{"compound": "Sn4Se4I", "space_group": "I4/m", "method": "r2SCAN+rVV10", "net magnetic moment μ [μB per atom]": 0.0}
{"compound": "Mo3Re2C", "space_group": "P4132", "method": "r2SCAN meta-GGA", "net magnetic moment μ [μB per atom]": 0.0}
{"compound": "Cd3Te2S", "space_group": "Cc", "method": "r2SCAN meta-GGA", "net magnetic moment μ [μB per atom]": 0.0}
{"compound": "NdFe5Ga7", "space_group": "Imm2", "method": "r2SCAN meta-GGA", "remark": "4f moments left out", "net magnetic moment μ [μB per atom]": 0.9}
{"compound": "Rb2Zn3SiP4", "space_group": "Ibam", "method": "r2SCAN+rVV10", "net magnetic moment μ [μB per atom]": 0.0}
{"compound": "In2AlSb3", "space_group": "I-4m2", "method": "r2SCAN meta-GGA", "net magnetic moment μ [μB per atom]": 0.0}
{"compound": "NaYMgMoO6", "space_group": "P21", "method": "r2SCAN meta-GGA", "net magnetic moment μ [μB per atom]": 0.0}
{"compound": "Cu2CdSnSeS3", "space_group": "Cm", "method": "r2SCAN meta-GGA", "net magnetic moment μ [μB per atom]": 0.0}
{"compound": "BiTa3O9", "space_group": "P21/m", "method": "r2SCAN meta-GGA", "net magnetic moment μ [μB per atom]": 0.0}
{"compound": "Lu2Ge2O7", "space_group": "C2/m", "method": "r2SCAN meta-GGA", "net magnetic moment μ [μB per atom]": 0.0}
{"compound": "TlCr(SO4)2", "space_group": "C2/m", "method": "r2SCAN+U", "remark": "the magnetic order is undecided", "net magnetic moment μ [μB per atom]": 0.2}
{"compound": "Zr3Te2", "space_group": "I4/mmm", "method": "r2SCAN+D4", "net magnetic moment μ [μB per atom]": 0.0}
{"compound": "Mg3Nb6O11", "space_group": "P-3m1", "method": "HSE06 hybrid DFT", "net magnetic moment μ [μB per atom]": 0.0}
{"compound": "Gd3Sc2Ga3O12", "space_group": "Ia-3d", "method": "r2SCAN meta-GGA", "remark": "the magnetic order is undecided", "net magnetic moment μ [μB per atom]": 0.0}
{"compound": "Ni2Te3O8", "space_group": "C2/c", "method": "r2SCAN+U", "net magnetic moment μ [μB per atom]": 0.0}
{"compound": "In2Te", "space_group": "P-3m1", "method": "r2SCAN meta-GGA", "net magnetic moment μ [μB per atom]": 0.0}
{"compound": "Cu2CdSnTe2S2", "space_group": "C2", "method": "HSE06 hybrid DFT", "net magnetic moment μ [μB per atom]": 0.0}
{"compound": "wurtzite AlN", "method": "r2SCAN+rVV10", "net magnetic moment μ [μB per atom]": 0.0}
{"compound": "Hg7Sn", "space_group": "P-6m2", "method": "r2SCAN+rVV10", "net magnetic moment μ [μB per atom]": 0.0}
{"compound": "Sc5Bi4Se", "space_group": "C2/m", "method": "r2SCAN meta-GGA", "net magnetic moment μ [μB per atom]": 0.0}
{"compound": "Sr2Cu6As5", "space_group": "I4/mmm", "method": "r2SCAN meta-GGA", "net magnetic moment μ [μB per atom]": 0.0}
{"compound": "SrNi2Ge2", "space_group": "I4/mmm", "method": "r2SCAN meta-GGA", "net magnetic moment μ [μB per atom]": 0.0}
{"compound": "La3Y2Bi3", "space_group": "P63/mcm", "method": "r2SCAN+rVV10", "remark": "the magnetic order is undecided", "net magnetic moment μ [μB per atom]": 0.0}
{"compound": "Sb16Te3", "space_group": "R-3m", "method": "r2SCAN+rVV10", "net magnetic moment μ [μB per atom]": 0.0}